{"formula": "Cr3Ge", "sg": "Pm-3n", "xc": "r2SCAN meta-GGA", "bare Drude plasma energy [eV]": 2.73, "position of the lowest plasmon resonance [eV]": 20.43, "solar absorptance αs (opaque) [%]": 44, "luminous transmittance T_lum for a 10 nm thin film [%]": 19, "average imaginary part of the interband relative permittivity (800–2500 nm)": 34}
{"formula": "SrPdSi3", "sg": "I4mm", "xc": "r2SCAN meta-GGA", "bare Drude plasma energy [eV]": 5.25, "unscreened plasma energy (minimum over polarisation directions) [eV]": 3.98, "position of the lowest plasmon resonance [eV]": 15.60, "solar absorptance αs (opaque) [%]": 41, "luminous transmittance T_lum for a 10 nm thin film [%]": 35, "hyperbolic bandwidth [eV]": 0.00}
{"formula": "La3Mg7Ir4", "sg": "C2/m", "xc": "r2SCAN meta-GGA", "bare Drude plasma energy [eV]": 2.95, "unscreened plasma energy (minimum over polarisation directions) [eV]": 2.53, "position of the lowest plasmon resonance [eV]": 12.86, "localized surface plasmon resonance quality factor −ε1/ε2 at 633 nm": 0.12, "solar absorptance αs (opaque) [%]": 39, "luminous transmittance T_lum for a 10 nm thin film [%]": 23}
{"formula": "Y3Ga3Si2", "sg": "Cmcm", "xc": "r2SCAN meta-GGA", "bare Drude plasma energy [eV]": 2.96, "unscreened plasma energy (minimum over polarisation directions) [eV]": 2.86, "position of the lowest plasmon resonance [eV]": 14.71, "solar absorptance αs (opaque) [%]": 47, "luminous transmittance T_lum for a 10 nm thin film [%]": 23, "hyperbolic bandwidth [eV]": 0.00}
{"formula": "Sr3CaNi", "sg": "Pm-3m", "xc": "r2SCAN meta-GGA", "bare Drude plasma energy [eV]": 3.01, "position of the lowest plasmon resonance [eV]": 5.25, "localized surface plasmon resonance quality factor −ε1/ε2 at 633 nm": 1.0, "solar absorptance αs (opaque) [%]": 35, "luminous transmittance T_lum for a 10 nm thin film [%]": 47, "average imaginary part of the interband relative permittivity (800–2500 nm)": 29}
{"formula": "Pd3Bi2S2", "sg": "I213", "xc": "r2SCAN meta-GGA", "bare Drude plasma energy [eV]": 3.38, "position of the lowest plasmon resonance [eV]": 18.43, "localized surface plasmon resonance quality factor −ε1/ε2 at 633 nm": 0.02, "solar absorptance αs (opaque) [%]": 44, "luminous transmittance T_lum for a 10 nm thin film [%]": 28, "average imaginary part of the interband relative permittivity (800–2500 nm)": 34}
{"formula": "PrFeGe3", "sg": "I4mm", "xc": "r2SCAN meta-GGA", "bare Drude plasma energy [eV]": 3.25, "position of the lowest plasmon resonance [eV]": 15.97, "solar absorptance αs (opaque) [%]": 44, "luminous transmittance T_lum for a 10 nm thin film [%]": 18, "hyperbolic bandwidth [eV]": 0.00, "average imaginary part of the interband relative permittivity (800–2500 nm)": 33}
{"formula": "La3Pt3Al8", "sg": "C2/m", "xc": "r2SCAN meta-GGA", "bare Drude plasma energy [eV]": 2.78, "unscreened plasma energy (minimum over polarisation directions) [eV]": 2.27, "position of the lowest plasmon resonance [eV]": 14.34, "localized surface plasmon resonance quality factor −ε1/ε2 at 633 nm": 0.04, "solar absorptance αs (opaque) [%]": 41, "luminous transmittance T_lum for a 10 nm thin film [%]": 21}
{"formula": "SrPd2Zn4", "sg": "P42/mnm", "xc": "r2SCAN meta-GGA", "bare Drude plasma energy [eV]": 6.01, "unscreened plasma energy (minimum over polarisation directions) [eV]": 5.35, "position of the lowest plasmon resonance [eV]": 6.64, "localized surface plasmon resonance quality factor −ε1/ε2 at 633 nm": 0.40, "solar absorptance αs (opaque) [%]": 35, "luminous transmittance T_lum for a 10 nm thin film [%]": 31}
{"formula": "Zr2BS", "sg": "R-3m", "xc": "r2SCAN meta-GGA", "bare Drude plasma energy [eV]": 4.88, "unscreened plasma energy (minimum over polarisation directions) [eV]": 2.89, "position of the lowest plasmon resonance [eV]": 19.62, "interband absorption edge [eV]": 0.61, "solar absorptance αs (opaque) [%]": 53, "luminous transmittance T_lum for a 10 nm thin film [%]": 30}
{"formula": "Ca2RuRh3Si4", "sg": "P-4m2", "xc": "r2SCAN meta-GGA", "bare Drude plasma energy [eV]": 4.04, "unscreened plasma energy (minimum over polarisation directions) [eV]": 3.80, "position of the lowest plasmon resonance [eV]": 14.74, "solar absorptance αs (opaque) [%]": 46, "luminous transmittance T_lum for a 10 nm thin film [%]": 30, "hyperbolic bandwidth [eV]": 0.00}
{"formula": "CuTeSe2", "sg": "Cm", "xc": "r2SCAN+rVV10", "bare Drude plasma energy [eV]": 2.90, "unscreened plasma energy (minimum over polarisation directions) [eV]": 0.92, "position of the lowest plasmon resonance [eV]": 18.32, "solar absorptance αs (opaque) [%]": 52, "luminous transmittance T_lum for a 10 nm thin film [%]": 30, "hyperbolic bandwidth [eV]": 1.19}
{"formula": "YMg6Ni6", "sg": "Immm", "xc": "r2SCAN meta-GGA", "bare Drude plasma energy [eV]": 3.74, "unscreened plasma energy (minimum over polarisation directions) [eV]": 3.00, "position of the lowest plasmon resonance [eV]": 12.33, "localized surface plasmon resonance quality factor −ε1/ε2 at 633 nm": 0.64, "solar absorptance αs (opaque) [%]": 35, "luminous transmittance T_lum for a 10 nm thin film [%]": 33}
{"formula": "Mg3AgZn", "sg": "Cmcm", "xc": "r2SCAN meta-GGA", "bare Drude plasma energy [eV]": 7.54, "unscreened plasma energy (minimum over polarisation directions) [eV]": 7.35, "position of the lowest plasmon resonance [eV]": 10.72, "localized surface plasmon resonance quality factor −ε1/ε2 at 633 nm": 1.9, "solar absorptance αs (opaque) [%]": 17, "luminous transmittance T_lum for a 10 nm thin film [%]": 21}
{"formula": "Rb2Au2Sn", "sg": "C2/c", "xc": "r2SCAN meta-GGA", "bare Drude plasma energy [eV]": 2.44, "unscreened plasma energy (minimum over polarisation directions) [eV]": 1.93, "position of the lowest plasmon resonance [eV]": 7.20, "localized surface plasmon resonance quality factor −ε1/ε2 at 633 nm": 0.08, "solar absorptance αs (opaque) [%]": 51, "luminous transmittance T_lum for a 10 nm thin film [%]": 40}
{"formula": "Ta8NbMo2", "sg": "C2/m", "xc": "r2SCAN meta-GGA", "bare Drude plasma energy [eV]": 5.66, "unscreened plasma energy (minimum over polarisation directions) [eV]": 5.24, "position of the lowest plasmon resonance [eV]": 22.65, "localized surface plasmon resonance quality factor −ε1/ε2 at 633 nm": 0.06, "solar absorptance αs (opaque) [%]": 34, "luminous transmittance T_lum for a 10 nm thin film [%]": 26}